{"compound": "InCaBr3", "space_group": "Pnma", "method": "r²SCAN", "density [g/cm³]": 3.885, "mean distance to the nearest neighbour [Å]": 2.921, "lattice constant a [Å]": 10.01, "lattice constant b [Å]": 4.290, "lattice constant c [Å]": 15.71, "mean distance from the Ca site to its 6 nearest neighbours [Å]": 2.902}
{"compound": "Ga2In3P5", "space_group": "R-3m", "method": "r²SCAN", "density [g/cm³]": 5.548, "mean distance to the nearest neighbour [Å]": 2.642, "lattice constant a [Å]": 3.776, "lattice constant c [Å]": 46.44, "mean distance from the Ga site to its 6 nearest neighbours [Å]": 2.589}
{"compound": "HgAg2GeS2Te2", "space_group": "Aem2", "method": "r²SCAN", "density [g/cm³]": 6.090, "mean distance to the nearest neighbour [Å]": 2.477, "lattice constant a [Å]": 8.637, "lattice constant b [Å]": 8.802, "lattice constant c [Å]": 11.60}
{"compound": "GaAlRe2Si2", "space_group": "Pmma", "method": "HSE06", "density [g/cm³]": 10.83, "mean distance to the nearest neighbour [Å]": 2.552}
{"compound": "Ag8Pd", "space_group": "P-3m1", "method": "r²SCAN", "density [g/cm³]": 10.52, "mean distance to the nearest neighbour [Å]": 2.867, "lattice constant a [Å]": 2.892, "lattice constant c [Å]": 21.12, "mean distance from the Pd site to its 12 nearest neighbours [Å]": 2.855}
{"compound": "Ag2PtSc", "space_group": "P4/mmm", "method": "r²SCAN", "density [g/cm³]": 10.86, "mean distance to the nearest neighbour [Å]": 2.768, "lattice constant a [Å]": 3.914, "lattice constant c [Å]": 4.547, "mean distance from the Ag site to its 12 nearest neighbours [Å]": 2.923}
{"compound": "BiNSe2F6", "space_group": "Cmmm", "method": "HSE06+D3", "density [g/cm³]": 4.111, "mean distance to the nearest neighbour [Å]": 1.887, "lattice constant c [Å]": 6.378, "mean distance from the Se site to its first shell of neighbours [Å]": 1.629}
{"compound": "D022 Mn3Ga", "space_group": "I4/mmm", "method": "GGA-PBEsol", "remark": "not the ground state", "density [g/cm³]": 8.299, "mean distance to the nearest neighbour [Å]": 2.518, "lattice constant a [Å]": 3.717, "lattice constant c [Å]": 6.795, "mean distance from the Mn site to its 14 nearest neighbours [Å]": 2.675, "experimental value": "density 7184 kg/m³ (tetragonal, 300 K, from X-ray cell), a = 3.901, c = 7.12 Å (D022)"}